Relaxed structures from a DFT study of Nb on Mo's site beside a vacancy of Se in free-standing monolayer 2H-MoSe2

They can include metastable forms and reference structures, such as a clean host or a free molecule. Learned potentials proposed many of the starting structures, and made any amorphous part.

A slab (Mo35NbSe71, charge +1, net moment 2 μB), relaxed in HSE06:
107
Lattice="19.6876 0 0 -9.8438 17.05 0 0 0 19" pbc="T T F"
Se 0 1.927 7.809
Se 3.296 1.921 7.828
Se 16.392 1.919 7.826
Se -1.671 4.745 7.813
Se 1.672 4.743 7.816
Se -8.179 16.067 7.792
Se 8.179 16.067 7.793
Se 6.571 1.905 7.883
Se 9.843 1.899 7.897
Se 13.116 1.906 7.882
Se 4.93 4.742 7.887
Se 8.205 4.742 7.9
Se 11.483 4.742 7.9
Se 14.757 4.741 7.887
Se -3.288 7.581 7.88
Se 0 7.572 7.872
Se 3.289 7.581 7.881
Se 6.568 7.58 7.899
Se 9.843 7.576 7.902
Se 13.12 7.581 7.899
Se -4.921 10.413 7.892
Se -1.643 10.42 7.886
Se 1.644 10.419 7.886
Se 4.92 10.413 7.891
Se 8.201 10.415 7.898
Se 11.487 10.414 7.897
Se -6.56 13.249 7.884
Se 6.56 13.248 7.884
Se 9.844 13.25 7.882
Se -3.278 13.259 7.885
Se -0.001 13.259 7.887
Se 3.278 13.26 7.885
Se -4.915 16.104 7.874
Se -1.639 16.106 7.887
Se 1.638 16.106 7.887
Se 4.912 16.104 7.873
Mo -1.641 2.869 9.432
Mo 1.639 2.867 9.436
Nb 9.845 17.031 9.43
Mo 3.262 0.032 9.489
Mo 6.56 0.01 9.531
Mo 9.844 0 9.542
Mo 13.128 0.011 9.531
Mo 16.422 0.029 9.488
Mo 4.913 2.839 9.526
Mo 8.201 2.847 9.547
Mo 11.487 2.845 9.547
Mo 14.776 2.839 9.525
Mo 0 5.632 9.484
Mo -3.271 5.68 9.526
Mo 3.272 5.682 9.526
Mo 6.56 5.686 9.548
Mo 13.128 5.687 9.548
Mo -4.917 8.52 9.545
Mo -1.642 8.516 9.528
Mo 1.641 8.515 9.528
Mo 4.919 8.52 9.545
Mo -6.557 11.363 9.544
Mo -3.283 11.366 9.54
Mo 0 11.362 9.536
Mo 3.284 11.367 9.54
Mo 6.554 11.362 9.544
Mo 9.846 11.366 9.544
Mo -8.205 14.213 9.522
Mo -4.922 14.209 9.53
Mo -1.64 14.21 9.538
Mo 1.639 14.209 9.538
Mo 4.924 14.21 9.53
Mo 8.205 14.213 9.521
Mo 9.844 5.684 9.555
Mo 8.206 8.526 9.553
Mo 11.481 8.525 9.553
Se 3.205 1.907 11.137
Se 16.485 1.906 11.136
Se -1.609 4.682 11.146
Se 1.61 4.682 11.146
Se 6.547 1.896 11.188
Se 9.843 1.893 11.196
Se 13.141 1.897 11.188
Se 4.908 4.73 11.183
Se 8.198 4.737 11.203
Se 11.49 4.736 11.202
Se 14.779 4.729 11.182
Se 0 7.531 11.155
Se -3.268 7.565 11.187
Se 3.269 7.567 11.187
Se 6.559 7.578 11.201
Se 9.844 7.577 11.208
Se 13.129 7.579 11.201
Se -4.916 10.417 11.197
Se -1.639 10.409 11.185
Se 1.639 10.409 11.185
Se 4.916 10.416 11.197
Se 8.2 10.426 11.199
Se 11.488 10.425 11.2
Se -6.568 13.273 11.181
Se -3.284 13.267 11.188
Se -0.001 13.258 11.188
Se 3.285 13.268 11.188
Se 6.568 13.272 11.181
Se 9.843 13.275 11.179
Se -8.209 16.142 11.164
Se -4.949 16.124 11.16
Se -1.649 16.107 11.188
Se 1.649 16.106 11.187
Se 4.947 16.124 11.161
Se 8.209 16.143 11.163
